First-principles data

compound; symmetry; case; functional; remark; result; measured
β-NaFeO2-type lithium thioindate; -; -; r2SCAN; -; "density 3.37 g cm⁻³; E_compound − E_competing phases -64 meV/atom; E_coh per atom 3.60 eV per atom"; density = 3.54 g/cm³ (orthorhombic)
Zr4MnCu; I422; (001) surface; r2SCAN; -; electron work function 3.9 eV; -
NaAu2Si; Pnma; (100) surface; r2SCAN; -; surface energy per unit area 0.6 J m-2; -
GdCoSi; P4/nmm; -; r2SCAN; -; "root-mean-square Fermi speed ⟨v_F²⟩^(1/2) 3.20 10⁵ m/s; plasma frequency for light polarized along a 3.21 eV; plasma frequency ωp along b 3.21 eV; plasma energy along the c direction 1.92 eV"; -
Cu2CdSiTeS3; Cm, no. 8; -; HISS; -; "computed HISS band gap 2.17 eV; computed HISS minimum direct gap minus fundamental gap 0.09 eV"; -
ruthenium niobium nitride RuNb15N20; Cm, no. 8; -; r2SCAN; -; volume per atom 11 Å3/atom; -
Sc-Nb-Ni-Sn compound ScNbNi2Sn2; R3m, no. 160; -; r2SCAN+rVV10; -; computed band gap 0.5 eV; -
NiV2O6 (nickel metavanadate); P42/mnm, no. 136; (1 1 0) slab; r2SCAN+U+rVV10; perhaps lowered by a distortion; surface energy per unit area 0.8 J m-2; -